ScSbSe3 (R3m) (at 300 K) was studied in r2SCAN+rVV10, where its lattice heat conductivity equals 3.1 W m⁻¹ K⁻¹, its isotopically pure κph equals 3.1 W m⁻¹ K⁻¹, its phonon thermal conductivity for a grain size of 100 nm equals 2.0 W m⁻¹ K⁻¹, its thermal diffusivity due to phonons equals 2.0 mm²/s, its CV equals 1.56 MJ/(m³ K) and its anharmonic linewidth/frequency (heat-capacity-weighted, %) equals 2.6.
Mo1 O2 Te1 (No. 2) (300 K) was studied in r2SCAN+U (remark: metallic, and in good metals electrons carry most of the heat; the lattice part leaves out scattering by electrons, so may be too high), where its lattice heat conductivity equals 7.8 W m⁻¹ K⁻¹, its isotopically pure κph equals 8.0 W m⁻¹ K⁻¹, its phonon thermal conductivity for a grain size of 100 nm equals 6.1 W m⁻¹ K⁻¹, its thermal diffusivity due to phonons equals 3.4 mm²/s, its CV equals 2.27 MJ/(m³ K) and its anharmonic linewidth/frequency (heat-capacity-weighted, %) equals 2.0.